Calculated properties

monoclinic MnNiP2S6 (C2), (001) plane strained biaxially by +1.2%; rev-vdW-DF2; volume 19.3 Å³/atom
InAl3N4 (P3m1), at 2 GPa; DFT (PBEsol); volume 11.5 Å³/atom